Computed values

- dissociative electron attachment to gas-phase IrO2I2 yielding IrOI2⁻ + O: B2GP-PLYP-D3(BJ)//ωB97X-D3(BJ) (remark: not checked against measurements; spin-contaminated) thermochemical threshold energy at 0 K 0.69 eV
- gas-phase dissociative ionization e⁻ + AlMe(NH2) → Al(NH2) + CH3⁺ + 2 e⁻: ωB97M-V//ωB97X-D3(BJ) (remark: not checked against measurements) thermochemical threshold energy at 0 K 11.26 eV
- ionizing electron collision that splits a free PdCl molecule to give Cl + Pd⁺ + 2e: PBE0-D3(BJ)//ωB97X-D3(BJ) (remark: not checked against measurements; includes a large, rough spin-orbit shift) thermochemical threshold energy at 0 K 11.26 eV
- dissociative electron attachment to gas-phase Ru(C2H4)(CO) producing Ru(CO)⁻ and C2H4: ωB97M-V//ωB97X-D3(BJ) (remark: not checked against measurements; a ground state's spin is unsure) thermochemical threshold energy at 0 K 0.39 eV
- electron-impact polar dissociation of HfF gas to F⁻ + Hf⁺: PBE0-D3(BJ)//ωB97X-D3(BJ) (remark: not checked against measurements; includes a large, rough spin-orbit shift; an atom's spin-orbit lowering may be too small) thermochemical threshold energy at 0 K 10.10 eV
- gas-phase dissociative ionization e⁻ + V(O)Me3 → V(O)Me2⁺ + CH3 + 2 e⁻: r2SCAN-D4//ωB97X-D3(BJ) (remark: not checked against measurements) thermochemical threshold energy at 0 K 10.48 eV
- gas-phase dissociative ionization e⁻ + GeMeI → GeI + CH3⁺ + 2 e⁻: CCSD(T)//ωB97X-D3(BJ) (remark: not checked against measurements) thermochemical threshold energy at 0 K 12.42 eV
- the gas-phase dissociative electron attachment e⁻ + Sn(SH)4 → Sn(SH)3⁻ + SH: r2SCAN-D4//ωB97X-D3(BJ) (remark: not checked against measurements) thermochemical threshold energy at 0 K -0.29 eV
- gas-phase dissociative electron attachment e⁻ + Se(OH)(OiPr) → Se(OiPr)⁻ + OH: B2GP-PLYP-D3(BJ)//ωB97X-D3(BJ) (remark: not checked against measurements) thermochemical threshold energy at 0 K 1.02 eV
- the gas-phase dissociative ionization e⁻ + Cu(CO) → Cu⁺ + CO + 2 e⁻: PBE0-D3(BJ)//ωB97X-D3(BJ) (remark: not checked against measurements) thermochemical threshold energy at 0 K 8.53 eV
- the gas-phase dissociative electron attachment e⁻ + Sb(SH) → Sb + SH⁻: ωB97M-V//ωB97X-D3(BJ) (remark: not checked against measurements) thermochemical threshold energy at 0 K 0.12 eV
- gas-phase dissociative electron attachment e⁻ + Ge(iPr)Cl3 → Ge(iPr)Cl2⁻ + Cl: ωB97M-V//ωB97X-D3(BJ) (remark: not checked against measurements) thermochemical threshold energy at 0 K 1.12 eV
- e + BHCl2 → Cl + BHCl+ + 2e (dissociative ionization, gas phase): B2GP-PLYP-D3(BJ)//ωB97X-D3(BJ) (remark: not checked against measurements) thermochemical threshold energy at 0 K 12.67 eV
- gas-phase dissociative ionization e⁻ + SiF3(NEtMe) → SiF2(NEtMe)⁺ + F + 2 e⁻: r2SCAN-D4//ωB97X-D3(BJ) (remark: not checked against measurements) thermochemical threshold energy at 0 K 13.93 eV
- formation of the TiF3⁺/F⁻ ion pair in electron collisions with free TiF4 molecules: ωB97M-V//ωB97X-D3(BJ) (remark: not checked against measurements) thermochemical threshold energy at 0 K 11.70 eV
- formation of the MoF3⁺/F⁻ ion pair in electron collisions with free MoF4 molecules: CCSD(T)//ωB97X-D3(BJ) (remark: not checked against measurements) thermochemical threshold energy at 0 K 10.66 eV
- gas-phase dissociative ionization e⁻ + Ru(allyl)(CO) → Ru(allyl) + CO⁺ + 2 e⁻: ωB97M-V//ωB97X-D3(BJ) (remark: not checked against measurements) thermochemical threshold energy at 0 K 16.19 eV
- formation of the WO2Cl⁺/Cl⁻ ion pair in electron collisions with free WO2Cl2 molecules: PBE0-D3(BJ)//ωB97X-D3(BJ) (remark: not checked against measurements) thermochemical threshold energy at 0 K 10.57 eV
- the gas-phase dissociative electron attachment e⁻ + SiH3(CH2Ph) → SiH2(CH2Ph) + H⁻: B2GP-PLYP-D3(BJ)//ωB97X-D3(BJ) (remark: not checked against measurements) thermochemical threshold energy at 0 K 3.32 eV
- C2F5⁺ + C2F5 + 2e⁻ channel in electron ionization of gaseous C4F10, parent molecule: decafluorobutane: r2SCAN-D4//ωB97X-D3(BJ) thermochemical threshold energy at 0 K 12.68 eV
- the gas-phase dissociative electron attachment e⁻ + LuCl → Lu + Cl⁻: PBE0-D3(BJ)//ωB97X-D3(BJ) (remark: not checked against measurements; includes a large, rough spin-orbit shift; an atom's spin-orbit lowering may be too small) thermochemical threshold energy at 0 K 2.01 eV
- electron-induced loss of a singly charged hydrogen cation from gas-phase CHCl leaving neutral CCl and 2 free electrons: PBE0-D3(BJ)//ωB97X-D3(BJ) (remark: a ground state's spin is unsure) thermochemical threshold energy at 0 K 16.85 eV
- electron-induced loss of a singly charged bromine cation from gas-phase AsOBr2 leaving neutral AsOBr and 2 free electrons: B2GP-PLYP-D3(BJ)//ωB97X-D3(BJ) (remark: not checked against measurements) thermochemical threshold energy at 0 K 12.32 eV
- the gas-phase dissociative electron attachment e⁻ + MoOFCl → MoOF + Cl⁻: PBE0-D3(BJ)//ωB97X-D3(BJ) (remark: not checked against measurements) thermochemical threshold energy at 0 K 0.80 eV
- reaction BCl2(PH3)(g) + e⁻ → BCl2(g) + PH3⁺(g) + 2e⁻: ωB97M-V//ωB97X-D3(BJ) (remark: not checked against measurements) thermochemical threshold energy at 0 K 10.68 eV
- gas-phase dissociative electron attachment e⁻ + MoCpMe(CO)3 → MoMe(CO)3 + Cp⁻: ωB97M-V//ωB97X-D3(BJ) (remark: not checked against measurements) thermochemical threshold energy at 0 K 2.44 eV
- gas-phase dissociative attachment (e + Sb(CF3) → CF3 + Sb⁻): B2GP-PLYP-D3(BJ)//ωB97X-D3(BJ) (remark: not checked against measurements) thermochemical threshold energy at 0 K 1.02 eV
- gas-phase dissociative ionization e⁻ + Si(O)MeCl → Si(O)Me⁺ + Cl + 2 e⁻: CCSD(T)//ωB97X-D3(BJ) (remark: not checked against measurements) thermochemical threshold energy at 0 K 12.68 eV
- e + ZrCl(OH) → Cl + Zr(OH)+ + 2e (dissociative ionization, gas phase): ωB97M-V//ωB97X-D3(BJ) (remark: not checked against measurements; a ground state's spin is unsure) thermochemical threshold energy at 0 K 11.33 eV
- production of NH2⁻ plus In(NH2)2 by dissociative attachment of a free electron to vapor-phase In(NH2)3: CCSD(T)//ωB97X-D3(BJ) (remark: not checked against measurements) thermochemical threshold energy at 0 K 2.37 eV
- formation of the CuCl⁺/F⁻ ion pair in electron collisions with free CuFCl molecules: CCSD(T)//ωB97X-D3(BJ) (remark: not checked against measurements) thermochemical threshold energy at 0 K 10.14 eV
- ionizing electron collision that splits a free GeBr molecule to give Br + Ge⁺ + 2e: PBE0-D3(BJ)//ωB97X-D3(BJ) (remark: not checked against measurements) thermochemical threshold energy at 0 K 11.40 eV